Relaxed structures from a DFT study of HfCpCl adsorbed on Hf/N-terminated HfN(100)

They can include metastable forms and reference structures, such as a clean host or a free molecule. Learned potentials proposed many of the starting structures, and made any amorphous part.

A slab (C5ClH5Hf41N40), relaxed in rev-vdW-DF2 with the first 40 atoms held:
92
Lattice="10.1277 0 0 0 10.1277 0 0 0 25" pbc="T T F"
N 0.01 0 6
Hf 5.074 0 6
N 3.048 1.013 6
Hf 8.112 1.013 6
Hf 1.023 2.026 6
N 6.087 2.026 6
Hf 4.061 3.038 6
N 9.125 3.038 6
N 2.035 4.051 6
Hf 7.099 4.051 6
Hf 0.01 5.064 6
N 5.074 5.064 6
Hf 3.048 6.077 6
N 8.112 6.077 6
N 1.023 7.089 6
Hf 6.087 7.089 6
N 4.061 8.102 6
Hf 9.125 8.102 6
Hf 2.035 9.115 6
N 7.099 9.115 6
Hf 0.01 0 8.265
N 5.074 0 8.265
Hf 3.048 1.013 8.265
N 8.112 1.013 8.265
N 1.023 2.026 8.265
Hf 6.087 2.026 8.265
N 4.061 3.038 8.265
Hf 9.125 3.038 8.265
Hf 2.035 4.051 8.265
N 7.099 4.051 8.265
N 0.01 5.064 8.265
Hf 5.074 5.064 8.265
N 3.048 6.077 8.265
Hf 8.112 6.077 8.265
Hf 1.023 7.089 8.265
N 6.087 7.089 8.265
Hf 4.061 8.102 8.265
N 9.125 8.102 8.265
N 2.035 9.115 8.265
Hf 7.099 9.115 8.265
Hf 5.061 0.004 10.518
Hf 8.134 1.017 10.528
Hf 4.039 3.028 10.52
Hf 7.109 4.041 10.52
Hf 0.012 5.037 10.519
Hf 3.043 6.061 10.516
Hf 6.087 7.086 10.521
Hf 9.128 8.113 10.525
Hf 2.029 9.137 10.526
N 0.015 0.006 10.558
N 3.044 1.016 10.571
Hf 1.024 2.027 10.633
N 6.085 2.023 10.562
N 9.127 3.032 10.571
N 2.034 4.051 10.553
N 5.073 5.054 10.555
N 8.117 6.077 10.561
N 1.022 7.085 10.554
N 4.055 8.098 10.557
N 7.096 9.118 10.553
Hf 6.084 2.022 12.707
Hf 5.082 5.064 12.7
Hf 8.101 6.083 12.707
Hf 1.026 7.08 12.689
Hf 4.068 8.084 12.702
Hf 7.081 9.108 12.698
Hf 3.104 0.976 12.813
N 8.08 0.996 12.81
N 1.031 2.04 12.812
N 4.085 3.039 12.797
Hf 9.065 3.063 12.814
Hf 2.055 4.084 12.802
N 10.121 5.083 12.795
N 3.06 6.097 12.802
N 6.084 7.084 12.849
N 9.114 8.077 12.826
N 2.045 9.077 12.808
Hf 10.118 10.088 12.792
N 7.084 4.054 12.862
N 5.084 10.116 12.861
Hf 1.008 1.988 14.937
H 9.668 9.18 14.931
Cl 2.08 4.157 15.442
C 10.09 10.021 15.506
H 8.259 1.137 15.944
H 2.057 9.298 15.933
C 9.297 0.903 16.165
C 1.25 9.99 16.157
C 1.232 0.832 17.188
C 10.09 1.467 17.192
H 2.07 1.081 17.836
H 9.791 2.286 17.844

A slab (C5ClH5Hf41N40), relaxed in rev-vdW-DF2 with the first 40 atoms held:
92
Lattice="10.1277 0 0 0 10.1277 0 0 0 25" pbc="T T F"
N 0.01 0 6
Hf 5.074 0 6
N 3.048 1.013 6
Hf 8.112 1.013 6
Hf 1.023 2.026 6
N 6.087 2.026 6
Hf 4.061 3.038 6
N 9.125 3.038 6
N 2.035 4.051 6
Hf 7.099 4.051 6
Hf 0.01 5.064 6
N 5.074 5.064 6
Hf 3.048 6.077 6
N 8.112 6.077 6
N 1.023 7.089 6
Hf 6.087 7.089 6
N 4.061 8.102 6
Hf 9.125 8.102 6
Hf 2.035 9.115 6
N 7.099 9.115 6
Hf 0.01 0 8.265
N 5.074 0 8.265
Hf 3.048 1.013 8.265
N 8.112 1.013 8.265
N 1.023 2.026 8.265
Hf 6.087 2.026 8.265
N 4.061 3.038 8.265
Hf 9.125 3.038 8.265
Hf 2.035 4.051 8.265
N 7.099 4.051 8.265
N 0.01 5.064 8.265
Hf 5.074 5.064 8.265
N 3.048 6.077 8.265
Hf 8.112 6.077 8.265
Hf 1.023 7.089 8.265
N 6.087 7.089 8.265
Hf 4.061 8.102 8.265
N 9.125 8.102 8.265
N 2.035 9.115 8.265
Hf 7.099 9.115 8.265
Hf 5.067 0.023 10.526
Hf 8.099 1.016 10.518
Hf 1.044 2.03 10.527
Hf 7.077 4.041 10.52
Hf 0.019 5.054 10.52
Hf 3.05 6.05 10.519
Hf 6.081 7.074 10.516
Hf 9.125 8.1 10.521
Hf 2.039 9.126 10.525
N 0.006 0.003 10.553
N 3.053 1.019 10.557
N 6.082 2.029 10.57
Hf 4.062 3.04 10.633
N 9.123 3.036 10.562
N 2.038 4.044 10.571
N 5.072 5.064 10.553
N 8.111 6.067 10.555
N 1.028 7.09 10.561
N 4.061 8.098 10.554
N 7.093 9.111 10.557
Hf 9.122 3.035 12.707
Hf 8.119 6.076 12.7
Hf 1.011 7.096 12.707
Hf 4.064 8.092 12.689
Hf 7.106 9.097 12.702
Hf 10.119 10.121 12.698
Hf 3.027 0.973 12.792
N 0.991 2.01 12.81
Hf 6.143 1.988 12.813
N 4.069 3.052 12.813
Hf 1.975 4.077 12.813
N 7.122 4.052 12.797
Hf 5.093 5.097 12.802
N 3.031 6.096 12.795
N 6.098 7.11 12.802
N 9.122 8.097 12.849
N 2.025 9.09 12.825
N 5.083 10.089 12.809
N 8.122 1.001 12.861
N 10.122 5.067 12.862
H 2.56 0.072 14.926
Hf 4.044 3.001 14.937
Cl 5.122 5.167 15.442
C 2.991 0.91 15.499
H 5.082 0.173 15.917
H 1.167 2.16 15.951
C 4.279 0.868 16.147
C 2.204 1.922 16.165
C 4.27 1.833 17.183
C 3.003 2.475 17.194
H 5.11 2.074 17.83
H 2.711 3.292 17.852
